DFT results

non-crystalline HfO₂ with 6.7 surface OH groups per square nanometer, reaction Ru(tmm)(CO)3 → Ru(tmm)(CO)2* + CO (Ru(tmm)(CO)3 = tricarbonyl(trimethylenemethane)ruthenium) at a full inhibitor layer of butanethiol (bound by BuSH + OH* → C4H9S* + H2O; 3.3 per nm²), cell footprint 1.19 nm², gas pressure set to 10 Pa | transition-state theory on rev-vdW-DF2//r2SCAN+rVV10 (remark: not checked against measurements; a structure isn't fully relaxed; from a constrained structure, not a true saddle; one patch of a glass that a learned potential made; the final products' energy is unknown; with estimated vibrations) | base-10 logarithm of the per-site net rate in s⁻¹ at 150 °C, assuming no competing reactions -40.9 | base-10 logarithm of the per-site net rate in s⁻¹ at 250 °C, assuming no competing reactions -33.2 | base-10 logarithm of the per-site net rate in s⁻¹ at 350 °C, assuming no competing reactions -27.9